Calculated properties

compound, symmetry, case, method, theoretical band gap [eV], experiment
Cd1 Mg1 S1 Se1, No. 156, under biaxial strain of -0.5% in the (0001) plane, DD-PBE0, 2.56, -
Fe1 Ru1 Sc2, No. 123, -, r2SCAN, 0.00, -
At3 Lu1, No. 63, -, HSE06+D3(BJ), 2.66, -
Cu1 La4 Mg1, No. 123, -, r²SCAN+D4, 0.00, -
S3 Se1 Sn1 Ti1, No. 6, 8 GPa, HSE06+D3(BJ), 0.00, -
SnTe (tin telluride), No. 62, -, LDA, 0.27, "SnTe (rock salt): band gap = 0.18 eV (300 K, direct)"
Na1 O2 Rb1 Zn1, No. 107, -, HSE06, 3.10, -
Cu1 Ga3 P2 Te2, No. 115, -, HISS, 1.46, -
Cl2 La2 O1 S3 Sr2, No. 6, -, HSE06, 4.03, -
Cl4 La4 S1 Se3, No. 6, under biaxial strain of +1.2% in the (001) plane, HSE06, 2.21, -
O8 Pb1 Si3, No. 10, -, LDA, 1.54, -
Cs1 Li2 Rb1 Se2, No. 99, -, SG4, 2.36, -
Ge2 Mg1 Se2 Te1, No. 71, -, r2SCAN, 0.32, -
Ge7 Si1, No. 8, -, r2SCAN, 0.55, -
Al2 Ga1 P3, No. 156, "under biaxial strain of -3.6% in the (0001) plane, other dimensions fixed", DD-RSH-CAM, 1.97, -
KNbF₆ (potassium hexafluoroniobate), No. 225, -, LDA, 5.81, -
Zr2RuHg, P4/mmm, on the lattice of Zr2RuZn, HSE06, 0.00, -
Ba1 Mg2 Sb2, No. 164, -, DD-RSH-CAM, 1.34, -
Al2 As1 Sb1, No. 156, -, HSE06, 0.97, -
Cl2 Hg3 Sb2, No. 2, -, HSE06+D3(BJ), 0.35, -
Cs2LiTlCl6, Fm-3m, -, PBEsol+D3(BJ), 1.55, -
Mo5 Nb3, No. 69, -, HSE06, 0.00, -
Ag2 Br3 Cl2 Cs3, No. 139, -, HSE06, 3.52, -
Cu1 Rh3, No. 123, using the IrRh₃ cell parameters, MS2, 0.00, -